Simulation summary

| crystal | space group | case | functional | remark | E_f [eV] |
|---|---|---|---|---|---|
| CuPt-type InGaAs2 | - | neutral In vacancy, 28-atom cell, from the pure elements | PBEsol | - | 2.9 |
| ScCdInO4 | R3m | neutral Cd vacancy, 28-atom cell, from the pure elements | SevenNet-l3i5 (machine-learned potential) | - | 4.3 |
| InGa3As4 | P-43m | neutral In vacancy, 32-atom cell, from the pure elements | PBEsol | doubtful | 3.1 |
| 6H-ZnS | P63mc | neutral S vacancy (site 2 of 3), 36-atom cell, Zn-rich | PBE | - | 1.9 |
| Mo4SSe3Te4 | P3m1 | neutral Mo antisite on the Se site (site 3 of 3), 48-atom cell, from the pure elements | r²SCAN | doubtful: it includes the strain energy of another functional's geometry | 5.0 |
| AgCu3Ni2Sn2 | Pm | neutral Sn antisite on the Ni site (site 2 of 2), 32-atom cell, from the pure elements | PBEsol | doubtful | 1.5 |
| kyanite (Al2SiO5) | - | neutral Al vacancy (site 4 of 4), 32-atom cell, from the pure elements | MACE-MPA-0 (machine-learned potential) | - | 12.1 |
| Ga3AlP3As | P3m1 | neutral Al-on-P antisite (next to 1 Al and 3 Ga), 32-atom cell, from the pure elements | PBEsol | doubtful | 2.9 |
| C | R-3m | neutral C interstitial, 36-atom cell, from the pure elements | MACE-MPA-0 (machine-learned potential) | doubtful: it includes the strain energy of another functional's geometry | 8.7 |
| Si5GeN8 | Pm | neutral N vacancy (site 6 of 8), 28-atom cell, from the pure elements | PBE | doubtful | 5.1 |
| LuThAl6 | P-6m2 | neutral interstitial C atom, 24-atom cell, from the pure elements | PBEsol | - | 1.1 |
| In2GaAlSb4 | R3m | neutral Ga vacancy, 32-atom cell, from the pure elements | PBEsol | - | 1.9 |
| MnCoF4 | Cmm2 | neutral Mn antisite on the Co site, 24-atom cell, from the pure elements | PBE+rVV10L | doubtful: it includes the strain energy of another functional's geometry | -2.1 |
| BiSb3Se4Te2 | - | neutral Sb vacancy (site 3 of 3) in a sheet, 20-atom cell, from the pure elements | r²SCAN | - | 2.1 |
| InGa3Sb3As | Amm2 | neutral Ga vacancy (next to 2 As and 2 Sb), 32-atom cell, from the pure elements | r²SCAN | - | 2.3 |
| HfTaTe4 | P-3m1 | neutral Ta vacancy, 24-atom cell, from the pure elements | LDA | doubtful: it includes the strain energy of another functional's geometry | 1.5 |
| GaAlO3 | P1 | neutral Al vacancy (4-fold site), 30-atom cell, from the pure elements | SevenNet-l3i5 (machine-learned potential) | - | 11.9 |
| InGa3Al2Sb6 | P3m1 | neutral Sb vacancy (next to 1 Al and 3 Ga), 36-atom cell, from the pure elements | r²SCAN+D3(BJ) | doubtful: it includes the strain energy of another functional's geometry | 3.3 |
| fluorite-type LuH2 | Fm-3m | neutral C interstitial, 24-atom cell, H-rich | PBEsol | - | 1.6 |
| HfZr7N8 | C2/m | neutral Zr vacancy (site 4 of 4), 32-atom cell, from the pure elements | r²SCAN+D3(BJ)-ATM | doubtful: it includes the strain energy of another functional's geometry | 2.5 |
| Ge3Si | R3m | neutral Si self-interstitial, 28-atom cell, Ge-rich | PBEsol | - | 3.3 |
| Zn4SeTe3 | P-4m2 | neutral Zn vacancy (next to 4 Te), 32-atom cell, from the pure elements | LDA | doubtful: it includes the strain energy of another functional's geometry | 2.0 |
| Ga2AlAs3 | Imm2 | neutral Ga vacancy, 30-atom cell, from the pure elements | PET-OMAD-S (machine-learned potential) | - | 3.3 |
| Ge3Si3N8 | P-6 | neutral N vacancy (next to 3 Ge), 28-atom cell, from the pure elements | r²SCAN | doubtful: it includes the strain energy of another functional's geometry | 3.3 |